We ran HSE06+D3 on Zr2N2ClF (space group P-3m1) and found that its net magnetic moment μ is 0.00 μB per atom.
We ran RPBE on the (001) facet of MgCo2Ge2 (space group I4/mmm) and found that its carbon adsorption energy calculated with the RPBE functional is 2.59 eV.
When the (01-12) surface of α-AlF3 (space group R-3c) is calculated with r2SCAN+rVV10, the E_surf is 1.19 J/m².
When the (10-12) facet of YBeGe (space group P6_3/mmc) is calculated with r2SCAN+rVV10, the E_surf is 1.59 J/m².
When ThTcRuP2 (space group P4/nmm) is calculated with r2SCAN meta-GGA, the mass density is 9.75 g/cm^3, the energy relative to the most stable decomposition products is 117 meV per atom, the crystal binding energy relative to isolated atoms is 6.00 eV atom⁻¹ and the density of states at the Fermi energy is 0.61 per eV per atom.
When NaOH (space group Cmc2_1) is calculated with r2SCAN meta-GGA, the high-frequency dielectric constant ε_∞ (r2SCAN) is 2.31.
When Y2O2(CO3) (space group Cm) is calculated with r2SCAN meta-GGA, the mass density is 4.65 g/cm^3, the energy relative to the most stable decomposition products is 88 meV per atom and the crystal binding energy relative to isolated atoms is 6.74 eV atom⁻¹.
We ran DFT (PBEsol) on PdPt6Ga2 (space group P6_3/mcm) and found that its net magnetic moment μ is 0.00 μB per atom.
When threefold vacancy beside Nb and Sr in ZrO2 at Δμ(O) = −1 eV is calculated with HSE06 hybrid DFT, the first-electron trap depth is 1.97 eV, the ionic relaxation energy for the first excess electron is 0.981 eV, the U_eff is 0.630 eV and the E_B is 1.84 eV.
We ran HSE (25% exact exchange in Si, 33% in Ge) defect energies with mass action on Ga-doped Si (10^19.5 cm⁻³) grown at 1100 °C and found that its common logarithm of the number of holes per cubic centimeter is 19.50, its log₁₀ of the solubility C_sol in cm⁻³ is 19.90 and its dopant supersaturation is -0.206 eV.
When Ca2La3H13 (space group C2/m) (element: H, temperature: 600, vacancies: 2) is calculated with PET-MAD corrected by r2SCAN, by classical dynamics, the log₁₀ D_tr of H (or upper bound) at 600 K for a vacancy fraction of 2% on its sublattice (classical MD, DFT-corrected potential) is -5.29 cm²/s, the log₁₀ of the 600 K H ionic conductivity σ (H vacancy fraction 2%, may be an upper limit) is 0.11 log₁₀ of S/cm and the activation energy of hydrogen self-diffusion with 2% vacancies on the hydrogen sublattice from molecular dynamics with a DFT-corrected interatomic potential is 0.30 eV.
When LaBi2 (space group Cmcm) (nonmagnetic calculation) is calculated with r2SCAN meta-GGA, the mass density is 9.49 g/cm^3, the crystal binding energy relative to isolated atoms is 3.68 eV atom⁻¹ and the density of states at the Fermi energy is 0.431 per eV per atom.